Crystal  Space group  Theory  Calculated band gap Eg [eV]
rhombohedral Ir₃Co₄  R3m, no. 160  BEEF-vdW  0.00